DFT results

Task: estimate the PBE0-D3(BJ)//ωB97X-D3(BJ) result for the product complex of the gas-phase abstraction Cu(acac)2 + O → Cu(CH3C(O)CHC(CH2)O)(acac) + OH (quartet; acac: acetylacetonate) (remark: not checked against measurements).
Answer: enthalpy at 298 K relative to the separated reactants -77.6 kJ/mol

Q: What does PBE0-D3(BJ)//ωB97X-D3(BJ) give for the reactant complex of the gas-phase ligand exchange InCl3 + Si(CH3)3(N(CH3)2) → In(N(CH3)2)Cl2 + SiCl(CH3)3 (singlet) (remark: not checked against measurements)?
A: The enthalpy at 298 K relative to the separated reactants is -135.6 kJ/mol.

Task: estimate the PBE0-D3(BJ)//ωB97X-D3(BJ) result for the association complex formed by SiH(OCH3)3 and AlH3 in the gas phase before they exchange ligands to yield SiH2(OCH3)2 and AlH2(CH3O) (total electron spin 0) (remark: not checked against measurements).
Answer: enthalpy at 298 K relative to the separated reactants -93.4 kJ/mol

Task: estimate the ωB97M-V//ωB97X-D3(BJ) result for the reactant complex of the gas-phase abstraction Ti(N(CH3)2)2Cl2 + O → Ti(CH3NCH2)(N(CH3)2)Cl2 + OH (total spin 1) (remark: not checked against measurements).
Answer: enthalpy at 298 K relative to the separated reactants -306.9 kJ/mol

Task: estimate the ωB97M-V//ωB97X-D3(BJ) result for the pre-reactive complex for the protonolysis reaction TiCl4 + CH3CH2OH → Ti(CH3CH2O)Cl3 + HCl in the gas phase (total electron spin 0) (remark: not checked against measurements).
Answer: enthalpy at 298 K relative to the separated reactants -51.3 kJ/mol

Q: What does PW6B95-D3(BJ)//ωB97X-D3(BJ) give for an intermediate complex in the gas-phase insertion reaction of RhCl3 with GeH2 forming Rh(GeH2Cl)Cl2 (singlet, with both the reactant and the product bonds) (remark: not checked against measurements; a ground state's spin is unsure)?
A: The enthalpy at 298 K relative to the separated reactants is -320.3 kJ/mol.

Task: estimate the PBE0-D3(BJ)//ωB97X-D3(BJ) result for the association complex formed by Mo(CH2CHCH2)4 and Zn(C2H5)2 in the gas phase before they exchange ligands to yield Mo(CH2CHCH2)3(C2H5) and Zn(CH2CHCH2)(C2H5) (total electron spin 0) (remark: not checked against measurements).
Answer: enthalpy at 298 K relative to the separated reactants -22.8 kJ/mol

Q: What does r²SCAN-D4//ωB97X-D3(BJ) give for an intermediate of the gas-phase protolysis Ta(NH2)I4 + NH3 → Ta(NH2)2I3 + HI (singlet, whose only reacting bonds are the old H-N and the new Ta-N) (remark: not checked against measurements)?
A: The enthalpy at 298 K relative to the separated reactants is -16.4 kJ/mol.

Q: What does ωB97M-V//ωB97X-D3(BJ) give for the association complex formed by Ta(CH3)Cl4 and Al(CH3)3 in the gas phase before they exchange ligands to yield Ta(CH3)2Cl3 and Al(CH3)2Cl (total electron spin 0) (remark: not checked against measurements)?
A: The enthalpy at 298 K relative to the separated reactants is -28.2 kJ/mol.

Task: estimate the PBE0-D3(BJ)//ωB97X-D3(BJ) result for the reactant complex of the gas-phase protolysis NiCl2 + PH3 → Ni(PH2)Cl + HCl (triplet) (remark: not checked against measurements).
Answer: enthalpy at 298 K relative to the separated reactants -88.9 kJ/mol

Task: estimate the ωB97M-V//ωB97X-D3(BJ) result for the product complex of the gas-phase ligand exchange WH3Br2 + SiH4 → WH4Br + SiH3Br (doublet) (remark: not checked against measurements; strong spin-orbit coupling is left out).
Answer: enthalpy at 298 K relative to the separated reactants -13.2 kJ/mol

Q: What does PBE0-D3(BJ)//ωB97X-D3(BJ) give for the reactant complex of the gas-phase protolysis SiH(N(CH3)2)3 + HCl → SiCl(N(CH3)2)3 + H2 (singlet) (remark: not checked against measurements)?
A: The enthalpy at 298 K relative to the separated reactants is -42.9 kJ/mol.